Calculated properties

Q: What does r²SCAN+rVV10 give for Ca5MgTe6 in C2/m (at 300 kelvin)?
A: The frequency at which the normalised accumulated lattice thermal conductivity reaches 50% is 38 cm⁻¹ and the frequency at which the normalised accumulated lattice thermal conductivity reaches 90% is 91 cm⁻¹.

Q: What does DFT-r2SCAN give for hexagonal Mn5Si3 in P63/mcm (at 600 kelvin)?
A: The frequency at which the normalised accumulated lattice thermal conductivity reaches 50% is 90 cm⁻¹ and the frequency at which the normalised accumulated lattice thermal conductivity reaches 90% is 224 cm⁻¹.

Task: estimate the DFT-r2SCAN result for CaFe2PN in Cmcm (at 300 K).
Answer: frequency at which the normalised accumulated lattice thermal conductivity reaches 50% 97 cm⁻¹ and frequency at which the normalised accumulated lattice thermal conductivity reaches 90% 192 cm⁻¹

Task: estimate the r²SCAN+U result for clinopyroxene NaCrGe2O6 (at 600 kelvin).
Answer: frequency at which the normalised accumulated lattice thermal conductivity reaches 50% 70 cm⁻¹ and frequency at which the normalised accumulated lattice thermal conductivity reaches 90% 282 cm⁻¹

Q: What does DFT-r2SCAN give for Au3P11 in Cm (at 300 K)?
A: The frequency at which the normalised accumulated lattice thermal conductivity reaches 50% is 138 cm⁻¹ and the frequency at which the normalised accumulated lattice thermal conductivity reaches 90% is 252 cm⁻¹.

Task: estimate the DFT-r2SCAN result for CaPtO3 in Pnma (at 300 kelvin).
Answer: frequency at which the normalised accumulated lattice thermal conductivity reaches 50% 69 cm⁻¹ and frequency at which the normalised accumulated lattice thermal conductivity reaches 90% 212 cm⁻¹

Q: What does DFT-r2SCAN give for YPdAs in Pnma (at 600 K)?
A: The frequency at which the normalised accumulated lattice thermal conductivity reaches 50% is 42 cm⁻¹ and the frequency at which the normalised accumulated lattice thermal conductivity reaches 90% is 139 cm⁻¹.

Q: What does r²SCAN+U give for MgZnNiTi3O9 in P3 (at 600 kelvin)?
A: The frequency at which the normalised accumulated lattice thermal conductivity reaches 50% is 81 cm⁻¹ and the frequency at which the normalised accumulated lattice thermal conductivity reaches 90% is 188 cm⁻¹.

Q: What does DFT-r2SCAN give for KEuMo2O8 in P-1 (at 300 K)?
A: The frequency at which the normalised accumulated lattice thermal conductivity reaches 50% is 44 cm⁻¹ and the frequency at which the normalised accumulated lattice thermal conductivity reaches 90% is 239 cm⁻¹.

Task: estimate the r²SCAN+rVV10 result for BaAl2Se2S2 in Cccm (at 600 kelvin).
Answer: frequency at which the normalised accumulated lattice thermal conductivity reaches 50% 42 cm⁻¹ and frequency at which the normalised accumulated lattice thermal conductivity reaches 90% 161 cm⁻¹

Task: estimate the DFT-r2SCAN result for La6Sb4O12Te3 in Fd-3m (at 300 kelvin).
Answer: frequency at which the normalised accumulated lattice thermal conductivity reaches 50% 32 cm⁻¹ and frequency at which the normalised accumulated lattice thermal conductivity reaches 90% 76 cm⁻¹

Task: estimate the DFT-r2SCAN result for AuInCr4S8 in F-43m (at 600 kelvin).
Answer: frequency at which the normalised accumulated lattice thermal conductivity reaches 50% 85 cm⁻¹ and frequency at which the normalised accumulated lattice thermal conductivity reaches 90% 201 cm⁻¹